First-principles data

DFT-HSE06 gives Ti(SeO3)2 [P21/c] a computed band gap Eg of 4.03 eV.
derived from the RPA on the volume (on PBEsol's orbitals) gives RbYO2 [R-3m] a density (RPA) of 5.07 g/cm³.
DFT-HSE06 gives KSrCl3 [R3c] a computed minimum direct energy gap of 6.71 eV.
DFT-r2SCAN gives NiSeS [Pmn21] an atomic volume of 17.1 Å^3/atom.
r2SCAN+rVV10 predicts that NaF·3H2O [Cm] has a magnetization M of 0.00 μB per atom.
DFT-r2SCAN gives delafossite AgAlO2 [R-3m] a heat of formation of -2.18 eV/atom.
DFT-PBE gives LiSbO3 [C2/m] a heat of formation of -1.65 eV/atom.
DFT-HSE06 gives KAcS2 [P63/mmc] a computed minimum direct energy gap of 3.90 eV, a computed SOC-corrected band gap of 3.71 eV, a mass per unit volume of 4.36 g/cm³ and an E_compound − E_competing phases of 11 meV/atom.
DFT-PBE predicts that Hf2SiO6 [C2/c] has a mass per unit volume of 7.37 g/cm³, an E_compound − E_competing phases of 38 meV/atom and a crystal binding energy relative to isolated atoms of 7.22 eV/atom.
DFT-PBE gives TaSn2 [Fddd] a magnetization M of 0.00 μB per atom.
r2SCAN+U gives Co3TiO6 [R3] a largest local moment of 2.52 μ_B, a spontaneous magnetization of 0.83 T and an energy change from FM to the most stable non-FM ordering of 8 meV per magnetic atom.
r2SCAN+U gives Li8V9O12(AsO4)7 [P1] (remark: the magnetic order is undecided) a largest local moment of 0.74 μ_B and a spontaneous magnetization of 0.13 T.
r2SCAN+U predicts that CaNi(SeO3)2 [C2/c] has a mass per unit volume of 3.70 g/cm³.
DFT-r2SCAN predicts that KCaN [P4/nmm] has a magnetization M of 0.00 μB per atom.
rev-vdW-DF2 gives TlLuHgSe3 [P-1] a heat of formation of -0.93 eV/atom.
DFT-r2SCAN predicts that FeCo3 [Immm] has a heat of formation of -0.10 eV/atom.